Simulation summary

formula & symmetry & system & theory & result \\
\hline
Nb$_{3}$Ta$_{10}$ & P-1 & (010) face, slab thickness = 10.8 Å & HSE06 & calculated bandgap 0.00 eV \\
Li2MgIn & Fm-3m & (110) surface, 7.0 Å film & HSE12s+SOC & WF 3.70 eV \\